Simulation summary

Formula; Method; d(Rh_ads–Si_surf), shortest [Å]; Nearest-neighbour distance from adsorbate Rh to surface Rh [Å]; Intramolecular Rh–P bond length of the adsorbed species [Å]; Intramolecular F–P bond length of the adsorbed species [Å]; Intramolecular Rh–H bond length of the adsorbed species [Å]
RhH(PF3) adsorbed on Si-terminated MnP-type RhSi(011) (axes b < a < c); rev-vdW-DF2; 2.25; 2.73; 2.16; 1.58; 1.60